Simulation summary

Within r2SCAN+rVV10, the monoclinic ScSe2(001) surface (C2/m, monoclinic) (d_slab = 20.9 Å) is found to have an E_vac − E_VBM of 5.26 eV.
Within MACE-MPA-0 (machine-learned potential), a Ca-for-Ba substitution in rhombohedral BaLaTe2 (R3m, rhombohedral) (1-in-7 replacement) is found to have a ΔE_sub of 0.58 eV.
Within DFT (PBEsol), a neutral K vacancy (site 1 of 2) in monoclinic potassium tetrabromozincate (K2ZnBr4) (P21/m, monoclinic) (28-atom supercell, elemental reference states) is found to have an E_f of 4.61 eV.
A neutral S-on-Se antisite defect (next to 3 Mo) in hexagonal Mo3NbS4Se4 (P-6m2, hexagonal) (36-atom supercell, elemental reference states) was studied in DFT (r2SCAN) (remark: doubtful: it includes the strain energy of another functional's geometry), where its E_f equals -0.40 eV.